Simulation summary

Formula	Symmetry	Case	Theory	Remark	Formation energy [eV]
trigonal Ta5NbC6	P-3m1	neutral V_Ta defect (site 2 of 3), 48-atom cell, from the pure elements	r2SCAN+SOC	doubtful: it includes the strain energy of another functional's geometry	3.94
orthorhombic Pd6AuCu2Sn3	Pmmm	neutral Cu_Sn defect (next to 2 Au, 2 Cu and 8 Pd), 24-atom cell, from the pure elements	PBEsol	-	0.74
tetragonal Sr2Pd4Ge3Si	P-4m2	neutral V_Ge defect (5-fold site), 30-atom cell, from the pure elements	HSE06	doubtful: it includes the strain energy of another functional's geometry	1.25
TaNbW2	Fm-3m	neutral W-on-Ta antisite, 32-atom cell, from the pure elements	BEEF-vdW	doubtful: it includes the strain energy of another functional's geometry	-0.15
trigonal NbCo3	P3m1	neutral V_Co defect (site 2 of 5), 36-atom cell, Co-rich	r2SCAN	not the ground state; doubtful	1.88
TiAl2Cl8	C2/c	neutral Al-on-Ti antisite, 44-atom cell, from the pure elements	vdW-DF2	doubtful: it includes the strain energy of another functional's geometry	1.73
orthorhombic CuAlTiS4	Imma	neutral Ti_Al defect, 28-atom cell, from the pure elements	HSE06	doubtful: it includes the strain energy of another functional's geometry	-0.90
tetragonal Sc2PdCu	P4/mmm	neutral Sc_Cu defect, 32-atom cell, from the pure elements	HSE06	doubtful: it includes the strain energy of another functional's geometry	1.71
anti-ThCr2Si2-type La2BiO2	-	neutral V_Bi defect, 25-atom cell, from the pure elements	r2SCAN	-	1.34
rhombohedral Cd3Zn2SeTe4	R3m	neutral V_Zn defect (site 1 of 2), 40-atom cell, from the pure elements	MACE-MPA-0 (machine-learned potential)	-	1.48
trigonal In3Ga5TeSe7	P3m1	neutral V_In defect (site 2 of 3), 48-atom cell, from the pure elements	rVV10	-	1.89
orthorhombic V3Rh5	Amm2	neutral Vac_Rh defect (site 1 of 3), 32-atom cell, Rh-rich	r2SCAN	-	1.99
rhombohedral HfZrTi3N5	R3m	neutral V_Hf defect, 40-atom cell, from the pure elements	r2SCAN+D3(BJ)-ATM+SOC	doubtful: it includes the strain energy of another functional's geometry	2.47
tetragonal K2NbCl6	P4/mnc	neutral V_Nb defect, 36-atom cell, from the pure elements	PBEsol	-	5.25
Zr6FeSi2	P31m	neutral Zr vacancy (14-fold site), 27-atom cell, from the pure elements	r2SCAN	-	2.75
trigonal SrLaAg2Ge2	P-3m1	neutral V_La defect, 24-atom cell, from the pure elements	HSE06	doubtful: it includes the strain energy of another functional's geometry	4.51
Mn7Fe	Fm-3m	neutral Fe vacancy, 32-atom cell, Mn-rich	r2SCAN	doubtful	2.77
Fr2AsP2	Fmmm	neutral P-on-As antisite, 30-atom cell, from the pure elements	PBEsol	-	-0.16
cubic Sr3Ni4Ge4	I-43m	neutral Ge_Ni defect, 33-atom cell, from the pure elements	MACE-MPA-0 (machine-learned potential)	-	0.98
triclinic K2Sb2SeTe3	P1	neutral V_Sb defect (site 1 of 2), 32-atom cell, from the pure elements	HSE06	doubtful: it includes the strain energy of another functional's geometry	1.95
tetragonal BaRhAl6	P4/mmm	neutral Rh_i defect, 32-atom cell, from the pure elements	WC	doubtful: it includes the strain energy of another functional's geometry	-1.65
trigonal BaOsCoO6	P312	neutral Co_i defect, 27-atom cell, from the pure elements	HSE06	doubtful: it includes the strain energy of another functional's geometry	-2.44
trigonal Y2CI2	P-3m1	neutral V_Y defect, 45-atom cell, from the pure elements	PET-OMat-S+D3(BJ) (machine-learned potential)	-	6.72
Ti2SbS	R3m	neutral O interstitial, 52-atom cell, from the pure elements	OFR2	doubtful: it includes the strain energy of another functional's geometry	-2.07
rhombohedral Pt5Pd3	R-3m	neutral V_Pd defect, 32-atom cell, Pd-rich	MACE-MPA-0 (machine-learned potential)	-	0.98
monoclinic BSF	P21/m	neutral S_i defect, 24-atom cell, from the pure elements	r2SCAN+D3(BJ)	-	1.69
La2Ir3CuP4	P-4m2	neutral B interstitial, 30-atom cell, from the pure elements	PBEsol	-	1.45
SnPt3Se8	C2/m	neutral Pt interstitial, 24-atom cell, from the pure elements	vdW-DF-cx	doubtful: it includes the strain energy of another functional's geometry	1.68
rhombohedral CaHf4S8	R-3m	neutral V_Hf defect (site 2 of 2), 26-atom cell, from the pure elements	r2SCAN+SOC	doubtful: it includes the strain energy of another functional's geometry	5.71
trigonal Hf3Zr2S6Se4	P3m1	neutral V_Hf defect (next to 6 S), 45-atom cell, from the pure elements	rVV10	-	7.04
monoclinic In6GaP4As3	Cm	neutral H_i defect, 28-atom cell, from the pure elements	PBEsol	doubtful: it relaxed to a cell whose proportions differ from the given one's by over 8%	1.21
monoclinic Pb4S2SeTe	C2	neutral S_Se defect, 32-atom cell, from the pure elements	r2SCAN+rVV10	-	-0.01